crystal & space group & system & theory & remark & result \\
\hline
AgPbF & #216 & - & r²SCAN & - & total magnetic moment per atom 0.00 μ_B/atom \\
KZrS2 & P63/mmc & - & GGA-PBE & - & ΔEf -1.51 eV/atom \\
ScPdAs & #216 & - & r2SCAN+rVV10 & without LO-TO splitting & highest phonon wavenumber at q = 0 (without LO–TO splitting) 234 1/cm \\
LuSbO3 & #148 & gap: G0W0 & the Bethe-Salpeter equation (on r2SCAN's bands) & - & BSE binding energy of the lowest singlet exciton 0.744 eV; splitting between the lowest singlet and the lowest bright exciton 0.000 meV; total oscillator strength per unit volume of the lowest-energy bright exciton 3.72 per nm³; oscillator strength f of the lowest-energy bright exciton, maximized over light polarization 5.6 per nm³; exciton singlet–triplet splitting 620.8 meV \\
NaCaBi & #194 & temperature: 300, doping: 20 & scattering in proportion to the density of states in PBE with spin-orbit coupling & - & n-type Seebeck coefficient S (n = 10²⁰ cm⁻³, T = 300 K, scattering rate ∝ DOS) -144 μV/K; thermoelectric power for 10²⁰ holes/cm³ at 300 K in the DOS scattering model 45 μV/K \\
ScNb3S5 & #1 & - & r²SCAN & - & volume per atom 18.2 Å³ per atom \\
Th3IrPt2Ga3 & #189 & - & r²SCAN & - & volume per atom 21.1 Å³ per atom \\
KCuZrS3 & #63 & - & r²SCAN & - & calculated Kane energy parameter of the lowest vertical band-to-band transition 0.14 eV \\